DFT results

Task: estimate the PBEsol result for NiCu3Ti2 (Cmmm).
Answer: bulk modulus 150 GPa

Q: What does MACE-MPA-0 (machine-learned potential) give for Sn6Cu3Ni2Co (P3m1)?
A: The bulk modulus is 90 GPa.

Q: What does r²SCAN give for AgEu (Pnma)?
A: The bulk modulus is 36 GPa.

Task: estimate the MACE-MPA-0 (machine-learned potential) result for AcKCl4 (Imma).
Answer: bulk modulus 22 GPa

Task: estimate the PBEsol result for In3YLa2Te6 (C2/m).
Answer: bulk modulus 32 GPa

Task: estimate the MACE-MPA-0 (machine-learned potential) result for MgGdAsO (P4/nmm).
Answer: bulk modulus 72 GPa

Task: estimate the r²SCAN result for InRh6V (P4/mmm).
Answer: bulk modulus 238 GPa

Q: What does PBEsol give for Zn2SiTe4 (I-42m)?
A: The bulk modulus is 33 GPa.